Simulation summary

DFT (r2SCAN) gives an extra O atom in amorphous Ni55W45 (in one cell, at the most stable site, with nearby atoms W 2.02, W 2.07, W 2.09, W 2.12, W 2.20 Å away, without zero-point energy) (remark: not checked against measurements; a learned potential made the glass) a solution energy E_sol at the lowest-energy site (per atom, referenced to triplet O2 gas) of -2.35 eV. r²SCAN+rVV10//rev-vdW-DF2 gives the reaction AlH3(N(CH3)3)* → AlH3* + N(CH3)3* on Al/Sc-terminated Al3Sc(111) precovered with 2.5 (MeCp) per nm² (2.03 nm² cell) (remark: the same calculation in rev-vdW-DF2 missed its lab check on clean surfaces' barriers; the surface itself rearranges; the layer rearranges into a higher form than its reference, and a lower one may exist; may include a further rebuilding of the surface; it binds differently on the clean surface; the clean surface's cell may differ in width) a transition-state energy relative to that on the clean surface, both referenced to the gas phase of 0.51 eV. hybrid DFT (HSE06) gives the vacancy–Ti complex (VC–TiSi) in 4H-carborundum (in its lowest form at each charge) (remark: not checked against measurements) a change in charged-state formation energy at EF = VBM, q = +1, hydrostatic ΔV/V = -1.5% of 13 meV, a change in charged-state formation energy at EF = VBM, q = +1, hydrostatic ΔV/V = +1.5% of -23 meV, an E_form(ε_biax = -2%) − E_form(ε_biax = 0), (001) plane, q = +1, EF = EV of 51 meV, an E_form(ε_biax = +2%) − E_form(ε_biax = 0), (001) plane, q = +1, EF = EV of -35 meV, a ΔE_form (-1% strain, uniaxial stress ∥ [100], q = +1, EF at VBM, most stable orientation) of 12 meV and a ΔE_form (+1% strain, uniaxial stress ∥ [100], q = +1, EF at VBM, most stable orientation) of -5 meV. hybrid DFT (HSE06) gives the vacancy–Al complex (VO–AlSi) in low quartz (silicon dioxide) (net spin 1 μB at charge 0 and 0 μB at charge -1) (remark: one charge is never the lowest (negative U); such barriers missed their lab check, and real ones can be far lower) a classical electron-capture energy barrier from the crossing of the configuration-coordinate curves, initial charge 0 of 0.53 eV, a Marcus-theory energy barrier to electron capture, initial charge 0 of 0.68 eV, a classical hole trapping barrier from configuration-coordinate potential energy curves, defect charge -1 before capture of 0.98 eV and a nonradiative hole capture barrier in the Marcus approximation, charge state -1 before capture of 0.34 eV. hybrid DFT (HSE06) predicts that the H–O complex (H_i–O_N) in h-boron nitride (at the measured lattice, charge +1, spin 1/2, about Cs symmetry, nucleus: B with 3 N at 1.44 to 1.46 Å, 2.98 Å from the atom with the most spin, mean of 2 alike) has a ¹¹B quadrupolar coupling constant CQ of 3.64 MHz, an asymmetry parameter η of 0.13, a spin-up minus spin-down electron count in the atom's Voronoi cell of 0.003 electrons, a s-projected spin magnetization within the atom's PAW sphere of -0.001 electrons and a site-projected net spin of p character (PAW sphere) of -0.002 electrons. DFT (r2SCAN) gives an In atom (with a share of the trapped electrons; neighbours O at 2.09, 2.12, 2.14 and 2.60 Å; nearest metal Ga at 2.54 Å; 3.17 Å from the defect) at interstitial H (charge -1; as a hydroxyl; nearest metals Ga at 2.5 Å, In at 2.7 Å, Ga at 3.1 Å, In at 3.2 Å and Ga at 3.2 Å) in amorphous indium gallium oxide with an atomic In:Ga ratio of 1:2 (remark: not checked against measurements; a learned potential made the glass; the structure isn't a minimum in HSE06; metals trap two of the electrons, and in HSE06 such forms are almost never as stable as charge +1; includes a lasting rearrangement of the glass; without the cell's charged background, about 0.2 eV higher per unit of positive charge; with the core hole its sign may differ) an In 1s BE shift (initial state only) vs. mean In BE of the defect-free film of 0.02 eV and an initial-state ΔBE(In 1s) vs. the same atom without the defect of 0.16 eV. r²SCAN with half a core hole gives an O atom (neighbours In at 2.11 Å (which has 6 O), In at 2.11 Å (5 O), In at 2.22 Å (5 O), In at 2.46 Å (6 O)) in amorphous indium zinc oxide with an atomic In:Zn ratio of 5:1 (defect-free, quenched sample 4, 1 eV broadening, energy scale calibrated to ZnO's measured peak) (remark: such values missed their lab check; a learned potential made the glass) an O K-edge XANES onset energy at σ = 0.25 Mb of 531.14 eV, a center of mass of the O K-edge XAS spectrum between 528 and 548 eV of 538.07 eV, an O K-edge NEXAFS peak position (1st of 3) of 532.9 eV, an O K-edge NEXAFS peak energy (2nd peak out of 3) of 540.0 eV and an oxygen K-edge NEXAFS peak position (3rd peak out of 3) of 545.3 eV. r²SCAN on HSE06 geometries predicts that a substitutional Pd impurity at the Sn site (PdSn) in tetragonal rutile stannic oxide (charge -1, spin 1/2, about C2h symmetry, nucleus: O with 1 Pd at 2.03 Å and 2 Sn at 2.05 Å, 2.03 Å from the atom with the most spin, mean of 2 alike) (remark: in a test radical the isotropic part was over 25% off the all-electron value) has an isotropic ¹⁷O hyperfine constant A_iso of -24.5 MHz and an electron–nuclear dipolar coupling constant T for ¹⁷O (A∥ = A_iso + 2T) of -1.93 MHz. r²SCAN with HSE06 band edges gives a substitutional Ce impurity at the Al site (CeAl) in GaAl7N8 (space group Cm, monoclinic) (an ordered alloy, on the 4b site with 4 N neighbours at a mean 1.89 Å) (remark: not checked against measurements) a highest thermodynamically stable charge state of 1 e. RPBE ΔSCF on r²SCAN+rVV10 geometries predicts that a surface Ti atom (bonded to 5 N, and to F of the adsorbate; 0.1 Å below the adsorbate-free surface's top heavy atom; one of 2 alike) beside intact adsorbed CF2 on bare TiN(100) surface (coverage 0.86 per nm²) (remark: its lab check passed, but had no case like this) has a Ti 2p3/2 core-level shift with respect to the substrate line of 0.03 eV. PBEsol ΔSCF on r²SCAN+rVV10 geometries gives a C atom (in C12H30N3Ti; bonded to 3 H and C; one of 6 alike) of the adsorbed product of the step O-H* + Ti(NEt2)4 → O-Ti(NEt2)3* + HNEt2 on hydroxylated anatase TiO2(001), with 4.7 terminal OH per nm² (coverage 0.78 per nm²) (remark: its lab check passed, but had no case like this; the real surface's full reconstruction is left out; the product may have lower forms) a binding energy Eb of the carbon 1s level with respect to the vacuum level of the surface without adsorbates (calibrated to one measured line) of 289.76 eV. DFT (r2SCAN) predicts that a substitutional Ir impurity at the In site (IrIn) in bixbyite indium sesquioxide (on the In site with 6 O neighbours at a mean 2.18 Å, net spin 2 μB at charge +2 and 1 μB at charge +1) (remark: the host also self-traps holes; from an extrapolated curve; such barriers missed their lab check, and real ones can be far lower) has a classical hole trapping barrier from configuration-coordinate potential energy curves, defect charge +1 before capture of 0.01 eV. r²SCAN+rVV10 predicts that the reaction Si-Si + NH3 → Si-NH2 + H-Si of one molecule with one Si-Si bond in a-SiOₓ (x = 1.75, Si40O70 model) (at one 2.32 Å bond picked as typical, with the attacked Si bonded to 3 O and 1 Si, and the leaving Si to 2 O and 2 Si at angles of 106°, 106° and 117° to the bond) (remark: the glass is a bond-switching model; other bonds change too) has a change in zero-point energy on forming the prereaction complex from the gas-phase molecule and the empty glass of 0.17 eV and a ΔZPE of reaction (vs. free molecule + bare glass) of 0.08 eV. r²SCAN+rVV10 predicts that a neutral P atom on Sb's site in clean InSb(110) (1.80 nm² cell) has a Bader charge of the P atom in the top atomic layer of -0.83 e, a net Bader charge on the P atom in the second atomic layer of -0.93 e, a net Bader charge on the P atom in the third atomic layer of -0.92 e, a net Bader charge on the P atom, fourth atomic layer of -0.92 e and a P Bader charge, sixth atomic layer of -0.92 e. HSE06 (relaxed in HSE06) gives interstitial O in amorphous Ga-Zn oxide (Ga:Zn = 2:1) (at a site where it rests at charge 0 as a peroxide ion, with O bonded to Ga at 1.89 Å, Ga at 2.00 Å, Zn at 2.45 Å, and O bonded to Zn at 1.97 Å, Ga at 2.07 Å) (remark: a learned potential made the glass; not checked against measurements, and a related check on crystals missed; one site in one model) a (-/0) defect level below the bottom of the conduction band of 1.11 eV. hybrid DFT (HSE06) predicts that a Si vacancy near the SiO2/Si(001) interface (model 3) (3.4 Å into the Si from interface 1, at a site bonded to 4 Si, Fermi level at the VBM of Si, against Si) (remark: one site in one model; a nearby site is lower; a lower state of another sort isn't counted; includes a wider rearrangement of the stack; not checked against measurements) has a defect formation energy E_f for q = 0 of 3.52 eV.